Computed values

Ni2TeSe3 (C2/m); r2SCAN+D3(BJ); cell volume per atom: 18.9 A^3/atom
PdFe5B2 (Immm); MACE-MPA-0 (machine-learned potential); G$_{VRH}$: 65.12 GPa; Young's modulus (Voigt–Reuss–Hill average): 172.8 GPa; ν$_{VRH}$: 0.327; polycrystalline longitudinal sound velocity: 5.673 km/s; transverse acoustic velocity v$_{T}$ in polycrystalline form: 2.878 km/s; Debye temperature (elastic): 435.1 K